single Pb atom on freestanding pristine monolayer 1T-HfS2 by r2SCAN+rVV10 (remark: not checked against measurements; may not be converged; assumes that the spin changes freely) → penetration barrier through the sheet from the landing site 5.01 eV
Pt adatom on free-standing 1H-MoS2 monolayer with a MoS_3 vacancy cut from the upper face, one Mo removed with three of its S neighbours by rev-vdW-DF2 on r2SCAN+rVV10 geometries (remark: not checked against measurements; a trap on the path costs more to leave; from below, a trap on the path costs more to leave; leaving the opening costs more) → E_a for penetration of the sheet from above, from the landing site 0.06 eV, bottom-to-top penetration barrier (E_b) from the as-landed adsorbed state 0.53 eV
one Hf atom on free-standing pristine monolayer 1T-TiS2 by rev-vdW-DF2 on r2SCAN+rVV10 geometries (remark: not checked against measurements; a trap on the path costs more to leave) → penetration barrier through the sheet from the landing site 1.39 eV
one iridium atom on a suspended hexagonal BN single layer with one nitrogen monovacancy by HSE06+rVV10 on r2SCAN+rVV10 geometries (remark: not checked against measurements; leaving the opening costs more) → E_a for penetration of the sheet from above, from the landing site 4.26 eV, bottom-to-top penetration barrier (E_b) from the as-landed adsorbed state 4.26 eV
Co adatom on free-standing 1H-WSe2 monolayer with a WSe_3 vacancy cut from the upper face, one W removed with three of its Se neighbours by RPBE on r2SCAN+rVV10 geometries (remark: not checked against measurements; assumes that the spin changes freely; leaving the opening costs more; this method shows no barrier at that structure) → bottom-to-top penetration barrier (E_b) from the as-landed adsorbed state -0.06 eV
individual Pd atom on free-standing graphene with a pore-6 defect (six atoms of one ring removed), its 6 edge atoms each decorated with a single F by rev-vdW-DF2 on r2SCAN+rVV10 geometries (remark: not checked against measurements) → penetration barrier through the sheet from the landing site 1.86 eV
single Mo atom on free-standing graphene with a six-atom hole (one ring) by r2SCAN+rVV10 (remark: not checked against measurements; the atom falls into the opening, which then holds it; leaving the opening costs more) → penetration barrier through the sheet from the landing site 0.00 eV
one yttrium atom on an unsupported 1H-TaS2 monolayer with a pair of sulfur vacancies stacked directly above one another in the two faces by rev-vdW-DF2 (remark: not checked against measurements) → penetration barrier through the sheet from the landing site 2.62 eV
one zirconium atom on a suspended hexagonal BN single layer with one boron monovacancy by HSE06+rVV10 on r2SCAN+rVV10 geometries (remark: not checked against measurements; leaving the opening costs more) → penetration barrier through the sheet from the landing site 2.13 eV
Sb adatom on freestanding O-doped divacancy graphene with 4 O atoms substituted at the vacancy edge by RPBE on r2SCAN+rVV10 geometries (remark: not checked against measurements; assumes that the spin changes freely) → penetration barrier through the sheet from the landing site 2.03 eV
individual O atom on a suspended single-layer h-BN membrane with an isolated boron monovacancy by rev-vdW-DF2 on r2SCAN+rVV10 geometries (remark: r2SCAN+rVV10 missed the one such barrier measured; a lower path may be missing; only between two bound sites, not for getting free; leaving the opening costs more; partly strain, at r2SCAN+rVV10's lattice constant) → penetration barrier through the sheet from the landing site 0.51 eV
single Fe adatom on a defect-free, free-standing h-BN monolayer by RPBE on r2SCAN+rVV10 geometries (remark: not checked against measurements; assumes that the spin changes freely) → penetration barrier through the sheet from the landing site 4.60 eV
single Sr atom on a freestanding h-BN sheet, one layer thick, with a divacancy by RPBE on r2SCAN+rVV10 geometries (remark: not checked against measurements; leaving the opening costs more) → penetration barrier through the sheet from the landing site 3.74 eV
single Zn atom on S-deficient freestanding monolayer 1H-TaS2, one S atom removed from the top surface by r2SCAN+rVV10 on rev-vdW-DF2 geometries (remark: not checked against measurements; noisy, as this method makes the sheet falsely magnetic) → E_a for penetration of the sheet from above, from the landing site 3.55 eV, bottom-to-top penetration barrier (E_b) from the as-landed adsorbed state 2.65 eV
one Bi atom on free-standing pristine monolayer InSe by rev-vdW-DF2 on r2SCAN+rVV10 geometries (remark: not checked against measurements; assumes that the spin changes freely) → penetration barrier through the sheet from the landing site 1.31 eV
Sb adatom on free-standing 1H-WSe2 monolayer with a WSe_3 vacancy cut from the upper face, one W removed with three of its Se neighbours by r2SCAN+rVV10 (remark: not checked against measurements; leaving the opening costs more) → E_a for penetration of the sheet from above, from the landing site 1.20 eV, bottom-to-top penetration barrier (E_b) from the as-landed adsorbed state 1.10 eV
Zn/h-BN free-standing monolayer with a pentagon-heptagon grain boundary, tilt angle 21.8°, homoelemental N-N bonds (one Zn atom) by r2SCAN+rVV10 (remark: not checked against measurements) → E_a for penetration of the sheet from above, from the landing site 2.86 eV, bottom-to-top penetration barrier (E_b) from the as-landed adsorbed state 2.82 eV
one Al atom on free-standing pristine monolayer 1H-WSe2, at 4% biaxial tension by HSE06+rVV10 on r2SCAN+rVV10 geometries (remark: not checked against measurements) → penetration barrier through the sheet from the landing site 1.50 eV, cross-layer diffusion barrier from the global-minimum site 2.01 eV
1T-HfS2 monolayer, free-standing, with adjacent upper-face and lower-face S vacancies at minimum separation and one Au atom by RPBE on r2SCAN+rVV10 geometries (remark: not checked against measurements; leaving the opening costs more) → penetration barrier through the sheet from the landing site 1.63 eV
Bi adatom on free-standing single-layer hexagonal BN with a four-atom vacancy (one N plus its three nearest neighbours) and 6 O-substituted rim atoms by HSE06+rVV10 on r2SCAN+rVV10 geometries (remark: not checked against measurements; assumes that the spin changes freely) → penetration barrier through the sheet from the landing site 2.45 eV
Ga adatom on free-standing graphene with a hexavacancy (one six-membered ring missing) whose 6 rim atoms are replaced by O by r2SCAN+rVV10 (remark: not checked against measurements; the atom falls into the opening, which then holds it) → penetration barrier through the sheet from the landing site 0.00 eV
single Mo atom on freestanding pristine monolayer 1T-SnS2 by HSE06+rVV10 on r2SCAN+rVV10 geometries (remark: not checked against measurements; a trap on the path costs more to leave; assumes that the spin changes freely) → penetration barrier through the sheet from the landing site 1.25 eV
one K atom on free-standing monolayer 1H-MoS2 with two neighbouring S vacancies in the upper face by r2SCAN+rVV10 (remark: not checked against measurements) → E_a for penetration of the sheet from above, from the landing site 9.43 eV, bottom-to-top penetration barrier (E_b) from the as-landed adsorbed state 9.17 eV
one Fe atom on free-standing monolayer 1H-WS2 with two neighbouring S vacancies in the upper face by r2SCAN+rVV10 (remark: not checked against measurements) → E_a for penetration of the sheet from above, from the landing site 3.68 eV, bottom-to-top penetration barrier (E_b) from the as-landed adsorbed state 1.90 eV
single W atom on free-standing graphene with a V_C monovacancy, 4% biaxial tensile strain by RPBE on r2SCAN+rVV10 geometries (remark: not checked against measurements; leaving the opening costs more) → penetration barrier through the sheet from the landing site 2.92 eV
one Ti atom on suspended single-layer 1H-MoSe2 with one O substituting for Se on the upper side by r2SCAN+rVV10 (remark: not checked against measurements; from below, a trap on the path costs more to leave; assumes that the spin changes freely) → E_a for penetration of the sheet from above, from the landing site 1.28 eV, bottom-to-top penetration barrier (E_b) from the as-landed adsorbed state 0.40 eV
one Ta atom on free-standing monolayer 1H-WS2 with one S vacancy in the upper face by r2SCAN+rVV10 (remark: not checked against measurements; from below, a trap on the path costs more to leave) → E_a for penetration of the sheet from above, from the landing site 4.16 eV, bottom-to-top penetration barrier (E_b) from the as-landed adsorbed state 0.85 eV
single Ni atom on freestanding 1H-WSe2 monolayer with two adjacent Se column vacancies (four Se atoms missing) by rev-vdW-DF2 on r2SCAN+rVV10 geometries (remark: not checked against measurements; a trap on the path costs more to leave; assumes that the spin changes freely; leaving the opening costs more) → penetration barrier through the sheet from the landing site 1.05 eV
one Pt atom on free-standing monolayer InSe with one Se vacancy in the upper face by r2SCAN+rVV10 (remark: not checked against measurements; a trap on the path costs more to leave; from below, a trap on the path costs more to leave) → E_a for penetration of the sheet from above, from the landing site 2.23 eV, bottom-to-top penetration barrier (E_b) from the as-landed adsorbed state 0.49 eV
individual Bi atom on a free-standing 1H-WSe2 membrane with a hole of one W atom and the six Se atoms bonded to it by r2SCAN+rVV10 (remark: not checked against measurements; the empty opening is metastable; the atom falls into the opening, which then holds it; leaving the opening costs more) → penetration barrier through the sheet from the landing site 0.00 eV
one In atom on free-standing monolayer GaSe with one Se vacancy in the upper face by RPBE on r2SCAN+rVV10 geometries (remark: not checked against measurements) → E_a for penetration of the sheet from above, from the landing site 2.51 eV, bottom-to-top penetration barrier (E_b) from the as-landed adsorbed state 2.42 eV
one Au atom on free-standing monolayer 1T-HfSe2 with one Se vacancy in the upper face by RPBE on r2SCAN+rVV10 geometries (remark: not checked against measurements) → E_a for penetration of the sheet from above, from the landing site 3.25 eV, bottom-to-top penetration barrier (E_b) from the as-landed adsorbed state 0.78 eV